Calculated properties

Within transition-state theory on r²SCAN+rVV10 (no better than guessing on published processes), the initial uptake of dimethylbis(methylcyclopentadienyl)hafnium with no inhibitor on TiN(111) bearing a full monolayer of O on the next N sites, one third of them capped with H, vs. amorphous SiO2 at 4.1 OH/nm² (under 10 Pa of precursor) (remark: this method missed its lab check on sticking probabilities; first steps on ideal surfaces, not a film's selectivity; one patch of a glass that a learned potential made; the slab has a lower form; this approach missed its lab check on selectivity; uptake on oxidised TiN may be too high) is found to have a lg of the uptake rate on surface-oxidised TiN relative to that on SiO2, at 150 °C of -0.5, a lg of the uptake rate on surface-oxidised TiN relative to that on SiO2, at 250 °C of -0.3 and a lg of the uptake rate on surface-oxidised TiN relative to that on SiO2, at 350 °C of -0.1.